First-principles data

Crystal	Space group	Case	Functional	Remark	Result
Hf$_{2}$N$_{2}$ClBr	R3m	neutral nitrogen monovacancy (site 2 of 2), supercell size: 24 atoms	PBE+D3(BJ)	doubtful	total magnetic moment per cell 0.091 μ_B; max. atomic spin moment m$_{s}$ 0.011 μ_B
Ta$_{3}$NbO$_{10}$ (tantalum niobium oxide)	Amm2	neutral oxygen monovacancy (site 1 of 6), pure-element reservoirs, 28-atom supercell	PW91	doubtful: it includes the strain energy of another functional's geometry	formation enthalpy 6.14 eV